First-principles data

Q: What does r²SCAN give for TaV4W (F-43m)?
A: The maximum phonon energy is 51 meV.

Q: What does r²SCAN give for LaNi2AsN (Cmcm)?
A: The maximum phonon energy is 65 meV.